DFT results

transition-state theory on r²SCAN-D4//PBE0-D3(BJ) run on the gas-phase reaction MoCp(allyl)(CO)2 + NH3 → Mo(allyl)(NH2)(CO)2 + CpH (remark: not checked against measurements; the saddle lies below the separated products; the barrier from the reactants' complex may be much higher) finished: log10 of the rate per molecule in s⁻¹ under 100 Pa of the co-reactant (200 °C) = -18.0, log10 of the rate per molecule in s⁻¹ under 100 Pa of the co-reactant (300 °C) = -14.4, log10 of the rate per molecule in s⁻¹ under 100 Pa of the co-reactant (400 °C) = -11.9
LAK on r²SCAN geometries run on In-Ga-Zn oxide (amorphous, 1:4:1 metal atomic ratio), O atom (bonded to 1 In and 2 Ga at 1.83 to 2.15 Å), non-defective cell, melt-quench realization 2 (remark: such values missed their lab check; a learned potential made the glass) finished: quadrupole coupling C_Q of ¹⁷O = 4.47 MHz